When a surface Zr atom (bonded to 6 O, and to O of the adsorbate; 1.6 Å below the adsorbate-free surface's top heavy atom; one of 2 alike) beside intact adsorbed hexafluoroacetylacetone (enol) on hydroxylated monoclinic ZrO2(-111), with 4.5 bridging OH per nm² (coverage 0.75 per nm²) is calculated with r2SCAN on r2SCAN+rVV10 geometries (remark: at best metastable, as a reacted form is lower; a bond of the surface opens), the Bader effective charge of zirconium in the ground state is 2.64 e, the q_Bader(Zr) with the core hole (hole charge included) is 2.70 e and the spread of the Zr 3d5/2 initial-state shifts across like atoms (highest minus lowest) is 0.28 eV.